compound, space group, system, expt., theory, remark, result
GeSi13, Cm, at 1.5 GPa, -, GLLB-SC, doubtful, average electron effective mass 0.27 mₑ
Au3Ag4, Immm, -, -, EAM (force field), without LO-TO splitting, highest phonon wavenumber at q = 0 (without LO–TO splitting) 163 cm-1
CCl2F2, Fdd2, -, -, DD-r²SCANH, -, calculated E_g 10.23 eV
HfMn2AsP, "P4/mmm, no. 123", -, -, PBEsol, -, volume per atom 13.6 A^3/atom
NbCo, P2/m, -, -, r2SCAN, -, optical reflectance for 589 nm light 60.16 %; index of refraction at 589 nm 3.603; k at 589 nm 3.871; index of refraction at 193 nm 0.911; k at 193 nm 2.747
In3Ga4SbAs6, "Cm, no. 8", -, -, r2SCAN, -, volume per atom 26.0 A^3/atom
nickel monoaluminide, "P213, no. 198", -, NiAl (Pm-3m): density 5.869 g/cm³, r2SCAN, -, theoretical density 5.931 g/cc; average distance from each atom to its closest neighbor 2.389 Å; a-axis lattice constant 4.578 Å; average of the 13 shortest interatomic distances from the Ni site 2.621 Å
FeNi2B, "Pnma, no. 62", ε_biax = +1% in the (001) plane, -, PBEsol, -, volume per atom 9.4 A^3/atom